Calculated properties

## orthorhombic intermetallic MgIrGa (space group I2$_{1}$2$_{1}$2$_{1}$)
r2SCAN results
electric field gradient V$_{zz}$ at Ir: -30.0 ×10²¹ V/m²
EFG asymmetry parameter η at the Ir site: 0.07

## monoclinic CsIrP$_{4}$O$_{12}$ (space group P2$_{1}$), 193Ir Mössbauer parameters
r2SCAN results
Mössbauer quadrupole splitting of iridium: -0.62 mm/s
electric field gradient V$_{zz}$ at Ir: -4.03 ×10²¹ V/m²
EFG asymmetry parameter η at the Ir site: 0.17

## monoclinic gold indium antimonide (AuInSb$_{2}$) (space group P2/m)
r2SCAN+rVV10 results
electric field gradient V$_{zz}$ at Au: 24.2 ×10²¹ V/m²
EFG asymmetry parameter η at the Au site: 0.44
abs(C$_{Q}$) for Au: 320 MHz
highest Au NQR frequency: 165 MHz

## löllingite (iron diarsenide)
HSE06+SOC results
Seebeck coefficient S (undoped, DOS scattering, 600 K): 770 μV K⁻¹

## tetragonal intermetallic MnCoZn$_{2}$ (space group I4/mmm)
r2SCAN+SOC results
μ$_{orb}$ of Mn (spins ∥ c): 0.018 μB
μ$_{orb}$ of Mn (spins ∥ a): 0.013 μB

## orthorhombic ordered FeTe$_{0.75}$Se$_{0.25}$ (space group Cmm2)
r2SCAN+rVV10 shifted to the HSE06 gap results
computed energy difference ΔE (absorption onset minus band gap): 0.26 eV
direct absorption edge (α = 10 μm⁻¹): 2.10 eV
α at 589 nm (direct transitions only): 10 per μm
ideal PCE at 0.5 μm absorber thickness (direct transitions only): 28.0 %

## monoclinic HfGe$_{2}$O$_{6}$ (space group C2/c), manganese-for-hafnium substitution (Mn$_{\mathrm{Hf}}$), at the allowed chemical potentials that minimize its formation energy
r2SCAN with HSE06 band edges results
remark: further charges may be stable
defect formation energy at mid-gap: 1.09 eV

## hexagonal intermetallic NaHg$_{2}$ (space group P6/mmm)
r2SCAN results
abs(C$_{Q}$) for Hg: 139 MHz
highest Hg NQR frequency: 69.4 MHz

## hexagonal yttrium scandate (space group P6$_{3}$cm), scandium-on-yttrium antisite defect (Sc$_{\mathrm{Y}}$), 4b site (1/3, 2/3, 0.04), under the growth conditions most favorable for the defect
r2SCAN with HSE06 band edges results
defect formation energy at the valence band maximum (q = +1): -0.18 eV

## tetragonal intermetallic CrAgAu$_{6}$ (space group P4/mmm)
r2SCAN+SOC results
MCA constant: 0.40 MJ/m³
E$_{MCA}$: 0.34 meV per magnetic atom
anisotropy field: 2.6 T
magnetic hardness parameter: 1.85
BH_max limit: 29 kJ/m³

## HfGeTe (space group P4/nmm)
HSE06+SOC results
intrinsic Seebeck coefficient along the a axis at 300 K: 2 μV K⁻¹
intrinsic Seebeck coefficient along the a axis at 600 K: 2 μV K⁻¹
intrinsic Seebeck coefficient along the a axis at 900 K: 5 μV K⁻¹
thermoelectric power of the undoped crystal parallel to the c axis at 300 K: -7 μV K⁻¹
thermoelectric power of the undoped crystal parallel to the c axis at 600 K: -14 μV K⁻¹
thermoelectric power of the undoped crystal parallel to the c axis at 900 K: -18 μV K⁻¹

## tetragonal intermetallic FePt$_{2}$Be (space group P4/mmm)
r2SCAN results
electric field gradient V$_{zz}$ at Pt: 8.35 ×10²¹ V/m²
EFG asymmetry parameter η at the Pt site: 0.00

## monoclinic MnOF (space group C2/m)
r2SCAN results
paramagnetic Curie–Weiss temperature: -251 K

## tetragonal Ti$_{2}$Fe$_{2}$IrPdAl$_{2}$ (space group P$\bar{4}$m2)
r2SCAN+SOC results
MCA constant: 0.45 MJ/m³
E$_{MCA}$: 0.15 meV per magnetic atom

## monoclinic barium strontium palladium oxide (BaSrPdO$_{3}$) (space group C2/m)
HSE06+SOC results
relaxation-time-normalized electrical conductivity of the undoped crystal along its most conductive axis at 900 K: 0.00031 ×10¹⁸ per Ω m s
σ$_{2}$/τ (undoped, 900 K): 9.3e-06 ×10¹⁸ per Ω m s
smallest eigenvalue of the σ/τ tensor at zero doping and 900 K: 1.9e-06 ×10¹⁸ per Ω m s

## cubic ordered InAs$_{0.875}$P$_{0.125}$ (space group F$\bar{4}$3m), gadolinium-for-indium substitution (Gd$_{\mathrm{In}}$), Wyckoff position 16e (0.62, 0.62, 0.62), at the chemical potential limit most favorable to the defect
r2SCAN+rVV10 with HSE06 band edges results
defect formation energy at the valence band maximum (q = 0): 1.77 eV

## Fm-3m PbS(100) on R-3 Ba2BiSbO6(01-12)
r2SCAN+rVV10 with HSE06 band edges results
valence-band offset (PbS minus Ba$_{2}$BiSbO$_{6}$): 1.10 eV
conduction-band offset (PbS minus Ba$_{2}$BiSbO$_{6}$): -1.19 eV

## tetragonal intermetallic Sc$_{2}$MgFe (space group P4/mmm)
r2SCAN+SOC results
MCA constant: 0.032 MJ/m³
E$_{MCA}$: 0.016 meV per magnetic atom

## monoclinic lanthanum hafnium oxide (La$_{2}$HfO$_{5}$) (space group C2/c)
GW (G₀W₀@r2SCAN) results
computed VBM–CBM gap: 5.25 eV

## monoclinic strontium platinum antimonide (SrPtSb$_{2}$) (space group P2$_{1}$/m)
r2SCAN+rVV10 results
electric field gradient V$_{zz}$ at Pt: 6.28 ×10²¹ V/m²
EFG asymmetry parameter η at the Pt site: 0.03

## trigonal iron cobalt silicide (FeCoSi) (space group P$\bar{3}$m1)
r2SCAN results
density of electronic states at ε$_{F}$: 0.21 per eV per atom

## LiYSiO4 (space group P21/c), electrons
HSE06+SOC results
900 K Seebeck coefficient when doped to 1e+21 carriers per cubic centimeter: -47 μV K⁻¹

## tetragonal intermetallic Ti$_{3}$VFe$_{2}$ (space group P4/mmm)
r2SCAN results
V/N: 14.1 A^3/atom

## 6H-perovskite Ba$_{3}$ZnOs$_{2}$O$_{9}$
r2SCAN results
abs(C$_{Q}$) for Os: 51.6 MHz
highest Os NQR frequency: 25.8 MHz